Within r2SCAN+rVV10//rev-vdW-DF2, CH2C(CH)OH adsorbed on Ru(10-15) (remark: the same calculation in rev-vdW-DF2 missed its lab check) is found to have a formation energy (against CH4(g), H2O(g) and H2(g)) of 2.40 eV.